First-principles data

compound, functional, shortest bond between an Ni atom of the adsorbate and an Ni atom of the surface [angstrom], "shortest interfacial C–Ni bond, adsorbate C to surface Ni [angstrom]", d_max(Ni-C) within the adsorbate [angstrom], longest intra-adsorbate C-C bond length [angstrom]
Ni(cyclo[CCHCHCHCH])Cp adsorbed on Ni(111), rev-vdW-DF2, 2.42, 1.97, 2.17, 1.48